DFT results

| formula | symmetry | system | method | remark | result |
|---|---|---|---|---|---|
| AlCu | C2/m | F in an interstitial position paired with a Cu monovacancy, Cu vacancy at the 4i site, nearest neighbor Al at 2.49 Å, β = 125° | RPBE | not checked against measurements; a lower pair with a displaced host atom isn't counted | formation energy relative to that of F's most stable site (extreme Cu-rich limit, where a native defect costs no energy) 0.15 eV; formation energy relative to that of F's most stable site (extreme Al-rich limit, where a native defect costs no energy) 0.15 eV; formation energy relative to that of F's most stable site (chemical potentials midway between their two extremes) 0.15 eV |
| CoSi2 | Fm-3m | off-center F on Si's site | RPBE | not checked against measurements | formation energy relative to that of F's most stable site (extreme Co-rich limit, where a native defect costs no energy) 0.69 eV |